Calculated properties

DFT-PBEsol run on Mg4CuGa [I422], -3% biaxial strain in the (100) plane finished: density of electronic states g(E) within roughly 0.2 eV on either side of the Fermi level = 0.370 states/eV per atom, half-trace of the in-plane stress tensor (compression negative) = -1.967 GPa
DFT-HSE06 run on Cd2PbS2Te [Imm2, #44], using the Cd2HgS2Te cell parameters finished: theoretical energy gap = 1.7 eV
DFT-PBEsol run on Mg5SSe4 [I4/mmm, #139], biaxially strained by +1.5% in the (001) plane finished: mean atomic volume = 20 Å^3/atom
r2SCAN+D3(BJ)-ATM run on Li2AcBSe4 [I-42m, #121] finished: mean atomic volume = 22 Å^3/atom
PET-OMat-S+D3(BJ) (machine-learned potential) run on In2Ga3N5 [I-4m2, #119] finished: formation energy from the elements = -0.3 eV per atom
DFT-r2SCAN run on Co2SbAsS2 [P2_1, #4], +3% strain along [001], no Poisson relaxation (remark: without LO-TO splitting) finished: maximum zone-center phonon frequency (no LO-TO splitting) = 382 cm⁻¹
PET-OMAD-S (machine-learned potential) run on W3Ta8Mo [Immm], at 16 GPa (remark: without LO-TO splitting) finished: maximum zone-center phonon frequency (no LO-TO splitting) = 241 cm⁻¹
DFT-HSE06 run on Rh2Ni3 [Immm, #71], (100)-plane biaxial strain: -1.5%, cell clamped out of plane finished: density of electronic states g(E) within roughly 0.2 eV on either side of the Fermi level = 0.383 states/eV per atom, spin polarization near the Fermi level = -43.24 %, maximum atom-resolved spin moment = 1.115 Bohr magnetons, energy relative to the unstrained structure = -6.832 meV/atom, half-trace of the in-plane stress tensor (compression negative) = -6.827 GPa
DFT-PBEsol run on InGa2AlP4 [Pmm2, #25] finished: lowest optical-branch frequency at the BZ center (negative for an imaginary mode) = 66.89 cm⁻¹, mean phonon thermal conductivity κph at a temperature of 300 K = 31.47 W/(m K), isotropic average of the lattice thermal conductivity tensor at 300 K in the absence of isotopic disorder = 32.05 W/(m K)
vdW-DF2 run on Hf5Si [R32, #155] finished: density of electronic states g(E) within roughly 0.2 eV on either side of the Fermi level = 0.730 states/eV per atom
DFT-r2SCAN run on YZn2Ge [P4/mmm, #123], biaxially strained by +2.4% in the (001) plane (remark: without LO-TO splitting) finished: maximum zone-center phonon frequency (no LO-TO splitting) = 203 cm⁻¹
HSE12s run on TiCoAg [I4mm, #107] finished: mean atomic volume = 14 Å^3/atom
PET-MAD-S 1.6 (machine-learned potential) run on Cs2Nb2TeSSe4 [P1, #1] finished: modulus of rigidity (Hill average) = 7.65 GPa, Young's modulus (Voigt–Reuss–Hill average) = 19.89 GPa, VRH Poisson's ratio = 0.301, speed of sound (longitudinal, polycrystalline) = 2.439 km/s, transverse sound velocity vt of the polycrystalline aggregate = 1.302 km/s, Debye temperature (elastic) = 133.5 K
DFT-HSE06 run on SrCu2Se2 [I4/mmm], on the lattice of SrCu2S2 finished: ⟨dNN⟩ = 2.581 angstrom, average nearest-neighbor distance at the 4-coordinate Se site = 2.445 angstrom
DFT-HSE06 run on Pt2Mo-type VNi2 [Immm, #71], biaxially strained by -1.6% in the (010) plane finished: density of electronic states g(E) within roughly 0.2 eV on either side of the Fermi level = 0.578 states/eV per atom, ⟨vF⟩ = 5.221 10⁵ m/s, energy relative to the unstrained structure = 4.339 meV/atom, half-trace of the in-plane stress tensor (compression negative) = -3.998 GPa
DFT-r2SCAN run on ZrPtSn [P-62m] finished: formation energy from the elements = -0.9 eV per atom